Calculated properties

## fluorinated (101) surface of anatase TiO2 carrying 5.2 terminal (singly bonded) and 5.2 bridging F per nm², Mo atom (in Cl2MoO2; bonded to 2 O and 2 Cl, and to 2 F of the surface) of reacted MoO2Cl2 (turned into Cl2FMoO2 (with F from the slab, on F and Ti)), surface coverage 0.86 nm⁻²
r²SCAN ΔSCF on r²SCAN+rVV10 geometries results
remark: not checked against measurements; other products may be lower; less sure for a transition metal in a compound
Mo 3d5/2 core-level shift excluding final-state screening (vs. Mo coordinated to 2 O and 2 Cl in MoO2Cl2 gas): 2.13 eV

## fluorinated α-Al2O3(0001), with 15.3 bridging F per nm², then modified (O replaced by 2 F: 1.5 per nm²), recoil ejection of AlF2 from the surface, kick along the outward normal to the group AlF2 as a whole, which has 3 Al-F bonds to the surface and whose Al lies 1.10 Å below the highest atom, 1.37 nm² cell at 0 K
r²SCAN molecular dynamics results
remark: not checked against measurements
estimated residual outward kinetic energy of AlF2 after escape, for a recoil energy of 11.42 eV: 0.37 eV
estimated residual outward kinetic energy of AlF2 after escape, for a recoil energy of 12.32 eV: 1.57 eV

## silicon vacancy (V_Si) in the vicinity of the Si(111)-SiO2 interface, 7.8 Å into Si from interface 2, 4-fold Si-coordinated site
HSE06 results
remark: one site in one model
net spin moment of the cell at charge -2: 0.00 μB
shortest Si-Si distance across the vacancy in charge state -2: 2.56 Å

## amorphous La2O3, one He atom, at one cell's lowest site, centred 2.68 Å from the nearest atom of the undisturbed glass, closest contact He to O 2.75 Å
rev-vdW-DF2 on r²SCAN+rVV10 geometries results
remark: not checked against measurements; a learned potential made the glass
solution energy E_sol (gas-phase reference, negative = bound): 0.15 eV

## surface reaction CH3OH* → CH2OH* + H* over Ir(111) in the presence of 1.9 adsorbed acac groups per nm², 1.61 nm² cell, acac: acetylacetonate
r²SCAN+rVV10//rev-vdW-DF2 results
remark: the same calculation in rev-vdW-DF2 missed its lab check on clean surfaces' barriers; any barrier to entering the layer is left out
apparent activation energy relative to the gas-phase reactant: -0.30 eV

## hydroxylated (101) face of α-cristobalite SiO2 with 4.9 OH nm⁻² present as single silanols, band of the torsion of OH bonded to Hf (one mode per cell) at the reacting site before the step Hf-O-H* + InMe3 → Hf-O-InMe2* + CH4 (earlier: HfCl4 binds at O-H and loses Cl as HCl, then H2O replaces the grafted group's Cl with OH, releasing HCl (three times)), lateral cell size 1.6 nm²
r²SCAN+rVV10 results
remark: not checked against measurements; less sure, as it couples to atoms that were held
infrared band strength per cell for out-of-plane polarisation: 24 km/mol

## clean β-Ga2O3(010), ordered monolayer of the amine C12H27N (R-NH2 → RNH2*, R = dodecyl), 1.46 molecules per square nanometre, with 1 in the computational cell
r²SCAN+rVV10 on rev-vdW-DF2 geometries results
remark: this kind of calculation missed its lab check; such changes were mostly too negative
work function shift ΔΦ on coating (vacuum-level step, excluding band bending): -0.91 eV

## Si–O bond rupture by aqueous H2PO4⁻ attack on borosilicate glass modeled as the Si(OH)3–OB(OH)3⁻ cluster, 1 M etchant, 3 more waters treated explicitly, associative channel
ωB97M-V/C-PCM//B3LYP-D4 results
remark: this method missed its lab check; continuum solvation is poor at so high a charge
ΔG_RC relative to isolated reactants (T = 25 °C): -15.6 kJ mol⁻¹
Gibbs energy of activation for TS1 measured from the separated reactants (Si-O formation and H transfer, 25 °C): 43.7 kJ mol⁻¹
ΔG(separated reactants → intermediate adduct) at 25 °C: 22.7 kJ mol⁻¹
free energy of the second transition state (Si–O bond breaking) relative to the isolated reactants at 25 °C: 21.5 kJ mol⁻¹
ΔG_PC relative to isolated reactants (T = 25 °C): -1.0 kJ mol⁻¹

## reaction of the HF2⁻ anion with Sn(OH)3–OSn(OH)3 (model compound for SnO2) that cleaves the Sn–O linkage in water, 1 M etchant, 4 more waters treated explicitly, bond from the metal to the incoming group forms first
B3LYP-D4/C-PCM results
remark: this method missed its lab check; the metal has fewer neighbors than in many solids, so may react far more easily than its film; the metal may hold too few waters; ωB97M-V's barriers on metals are below measured ones; forms with a further bridge, which can be much lower, were left out
Gibbs energy change at 25 °C on going from the structure at the foot of the ωB97M-V barrier to the one at its top: 54.3 kJ mol⁻¹

## VCl4 + BH3 → VHCl3 + BH2Cl (gas-phase ligand exchange)
ωB97X-D3(BJ) results
d(V–H) of the new bond in the first product: 1.58 Å
Mayer bond order of the first product's new vanadium–hydrogen bond: 0.96
net atomic charge of V in the first product by Hirshfeld partitioning: 0.35 e

## 4H-SiC (P63mc), P on Si's site next to a vacancy of C, on the hexagonal site of Si and the quasi-cubic site of C, net spin 0 μB at charge +3 and 1 μB at charge +2, in a metastable form at charge +2
HSE06 results
remark: the pair isn't bound at some charges; such barriers missed their lab check, and real ones can be far lower
Marcus barrier for electron capture in charge state +3: 1.85 eV
classical hole-capture energy barrier from the crossing of the configuration-coordinate curves, initial charge +2: 0.01 eV
Marcus activation energy for hole capture by the defect in charge state +2: 0.01 eV

## Al(CH3)Cl2 adsorbed on the Al/Cu-terminated (001) surface of η2-CuAl, indexed with b < c < a
rev-vdW-DF2 results
remark: this method missed its lab check on binding energies
Gibbs free energy change on adsorption (harmonic) at 200 °C and 10 Pa: -0.72 eV
Gibbs free energy change on adsorption (harmonic) at 300 °C and 10 Pa: -0.46 eV
Gibbs free energy change on adsorption (harmonic) at 400 °C and 10 Pa: -0.20 eV